Ga2Al2SiO8 (C2/m), neutral V_O (next to 1 Al and 3 Ga), 39-atom cell, from the pure elements / optB88-vdW (remark: doubtful: it includes the strain energy of another functional's geometry) / formation energy E_f: 6.07 eV